First-principles data

According to r2SCAN with semicore states, an In atom (bonded to 5 O at 2.04 to 2.19 Å) in amorphous InGaO_x (In/Ga = 2/1) (defect-free, quenched sample 6) (remark: such values missed their lab check, which had only other elements; a learned potential made the glass) has a C_Q(¹¹⁵In) of -245 MHz.

At the r2SCAN level, an In atom (with a share of the trapped electrons; neighbours O at 2.13, 2.19 and 2.36 Å; nearest metal Zn at 2.66 Å; 3.1 Å from the defect) at interstitial H (charge -1; as a hydroxyl; nearest metals Zn at 2.3 Å, Zn at 2.6 Å, In at 2.7 Å, In at 2.7 Å and In at 3.0 Å) in amorphous InZnO_x (In/Zn = 5/1) (remark: such values missed their lab check, which had only other elements; a learned potential made the glass; it may ionize in a larger cell; metals trap two of the electrons, and in HSE06 such forms are almost never as stable as charge +1; includes a lasting rearrangement of the glass) shows a C_Q(¹¹⁵In) of -353 MHz and an EFG asymmetry parameter η of 0.77.

According to r2SCAN, an In atom (bonded to 6 O; 3.33 Å from the defect) at an O vacancy holding one H (charge +1; as H on metal; the missing O was bonded to 1 In, 1 Ga and 2 Zn; nearest metals Zn at 1.9 Å, Zn at 2.0 Å, Ga at 2.1 Å, In at 2.4 Å and In at 3.3 Å) in amorphous indium gallium zinc oxide with an atomic ratio of In:Ga:Zn = 2:3:1 (remark: such values missed their lab check, which had only other elements; a learned potential made the glass) has a C_Q(¹¹⁵In) of 154 MHz and an EFG asymmetry parameter η of 0.66.

According to r2SCAN, an In atom (bonded to 6 O; 2.63 Å from the defect) at interstitial H (charge -1; as a hydroxyl; nearest metals In at 2.4 Å, In at 2.6 Å, In at 2.6 Å, In at 2.9 Å and In at 2.9 Å) in In2O3 in the amorphous phase (remark: such values missed their lab check, which had only other elements; a learned potential made the glass; it may ionize in a larger cell; metals trap two of the electrons, and in HSE06 such forms are almost never as stable as charge +1; includes a lasting rearrangement of the glass) has a C_Q(¹¹⁵In) of -320 MHz and an EFG asymmetry parameter η of 0.53.

According to LAK on r2SCAN geometries, an In atom (bonded to 4 O; to 5 O without the defect; 2.99 Å from the defect) at interstitial H (charge -1; as a hydroxyl; nearest metals In at 2.5 Å, In at 2.6 Å, In at 2.8 Å, In at 3.0 Å and In at 3.3 Å) in amorphous In-Ga oxide (In:Ga = 3:1) (remark: such values missed their lab check, which had only other elements; a learned potential made the glass; it may ionize in a larger cell; metals trap two of the electrons, and in HSE06 such forms are almost never as stable as charge +1) has a C_Q(¹¹⁵In) of -119 MHz.

At the r2SCAN with semicore states level, an In atom (bonded to 5 O at 2.05 to 2.18 Å) in amorphous indium gallium zinc oxide with an atomic ratio of In:Ga:Zn = 3:2:1 (defect-free, quenched sample 6) (remark: such values missed their lab check, which had only other elements; a learned potential made the glass) shows a C_Q(¹¹⁵In) of 162 MHz.

At the r2SCAN level, an In atom (with a share of the trapped electrons; neighbours O at 2.10, 2.11 and 2.13 Å; nearest metal In at 2.76 Å; 1.49 Å from the defect) at an O vacancy with one H 3.4 Å away (charge -1; as H on metal; the missing O was bonded to 3 In and 1 Ga; the metals nearest to the vacant site are In at 1.5 Å, In at 2.0 Å, Ga at 2.2 Å, In at 3.3 Å and Ga at 3.6 Å) in amorphous InGaO_x (In/Ga = 1/1) (remark: such values missed their lab check, which had only other elements; a learned potential made the glass; metals trap two of the electrons, and in HSE06 such forms are almost never as stable as charge +1) shows a C_Q(¹¹⁵In) of -236 MHz and an EFG asymmetry parameter η of 0.77.

At the r2SCAN level, an In atom (bonded to 6 O; 2.62 Å from the defect) at interstitial H (charge -1; as a hydroxyl; nearest metals Zn at 2.6 Å, In at 2.6 Å, Ga at 2.6 Å, Zn at 2.6 Å and Ga at 2.7 Å) in amorphous In-Ga-Zn oxide (In:Ga:Zn = 5:1:3) (remark: such values missed their lab check, which had only other elements; a learned potential made the glass; it may ionize in a larger cell; metals trap two of the electrons, and in HSE06 such forms are almost never as stable as charge +1; includes a lasting rearrangement of the glass) shows a C_Q(¹¹⁵In) of 160 MHz and an EFG asymmetry parameter η of 0.89.

At the HSE06 on r2SCAN geometries level, an In atom (bonded to 5 O; 3.74 Å from the defect) at an O vacancy (charge +2; the missing O was bonded to 2 In and 2 Zn; nearest metals Zn at 2.3 Å, In at 2.3 Å, In at 2.4 Å, Zn at 2.9 Å and Zn at 3.2 Å) in amorphous In-Ga-Zn oxide (In:Ga:Zn = 1:1:2) (remark: such values missed their lab check, which had only other elements; a learned potential made the glass; includes a lasting rearrangement of the glass) shows a C_Q(¹¹⁵In) of -199 MHz.

At the r2SCAN with semicore states level, an In atom (bonded to 5 O at 2.05 to 2.24 Å) in amorphous InZnO_x (In/Zn = 1/3) (defect-free, quenched sample 6) (remark: such values missed their lab check, which had only other elements; a learned potential made the glass; the sign means little, as η is near 1) shows a C_Q(¹¹⁵In) of 138 MHz.

According to LAK on r2SCAN geometries, an In atom (bonded to 5 O; to 6 O without the defect; 3.51 Å from the defect) at an O vacancy (charge +2; the missing O was bonded to 2 Ga; nearest metals Ga at 2.2 Å, Ga at 2.7 Å, Ga at 2.9 Å, In at 3.4 Å and In at 3.5 Å) in amorphous InGaO_x (In/Ga = 1/2) (remark: such values missed their lab check, which had only other elements; a learned potential made the glass) has a C_Q(¹¹⁵In) of 276 MHz.

At the HSE06 on r2SCAN geometries level, an In atom (bonded to 6 O; to 5 O without the defect; 2.20 Å from the defect) at an O vacancy (charge +2; the missing O was bonded to 4 In; nearest metals In at 2.1 Å, In at 2.2 Å, In at 2.5 Å, In at 2.7 Å and In at 3.0 Å) in amorphous indium gallium zinc oxide with an atomic ratio of In:Ga:Zn = 10:1:1 (remark: such values missed their lab check, which had only other elements; a learned potential made the glass; includes a lasting rearrangement of the glass) shows a C_Q(¹¹⁵In) of -166 MHz.

According to r2SCAN with semicore states, an In atom (bonded to 6 O at 2.15 to 2.38 Å) in amorphous InZnO_x (In/Zn = 1/2) (defect-free, quenched sample 4) (remark: such values missed their lab check, which had only other elements; a learned potential made the glass) has a C_Q(¹¹⁵In) of -108 MHz.

According to r2SCAN, an In atom (bonded to 6 O; 2.00 Å from the defect) at an O vacancy (charge +2; the missing O was bonded to 3 In and 1 Zn; nearest metals In at 2.0 Å, Zn at 2.2 Å, In at 2.4 Å, In at 2.5 Å and In at 3.5 Å) in amorphous InZnO_x (In/Zn = 1/1) (remark: such values missed their lab check, which had only other elements; a learned potential made the glass) has a C_Q(¹¹⁵In) of 130 MHz and an EFG asymmetry parameter η of 0.56.

At the r2SCAN level, an In atom (bonded to 6 O; 3.52 Å from the defect) at interstitial H (charge -1; as H on metal; nearest metals Ga at 1.5 Å, Ga at 2.2 Å, Ga at 2.6 Å, Ga at 3.2 Å and Ga at 3.3 Å) in amorphous InGaO_x (In/Ga = 1/5) (remark: such values missed their lab check, which had only other elements; a learned potential made the glass; usually not the lowest form at this charge) shows a C_Q(¹¹⁵In) of 195 MHz and an EFG asymmetry parameter η of 0.48.

At the LAK on r2SCAN geometries level, an In atom (bonded to 6 O; 2.56 Å from the defect) at interstitial H (charge +1; as a hydroxyl; nearest metals In at 2.4 Å, Zn at 2.6 Å, In at 2.6 Å, In at 2.9 Å and Ga at 3.0 Å) in amorphous indium gallium zinc oxide with an atomic ratio of In:Ga:Zn = 3:1:1 (remark: such values missed their lab check, which had only other elements; a learned potential made the glass) shows a C_Q(¹¹⁵In) of 270 MHz.